Q: What does r2SCAN+rVV10 give for TlGeTe [R-3m]?
A: The net moment is 0.0 μB per atom.

Task: estimate the PBEsol result for the CsMoO$_3$F (201) surface [P$\bar{4}$2$_1$m].
Answer: ionization potential 6.9 eV

Task: estimate the r2SCAN result for GaSi [C2221].
Answer: computed band gap 0.0 eV

Q: What does AFQMC on cohesion (with the RPA's size correction) give for Cu$_2$ZnSiSeS$_3$ [Cm]?
A: The cohesive energy by AFQMC is 3.80 eV per atom and the share of the cohesive energy that comes from correlation is 45 %.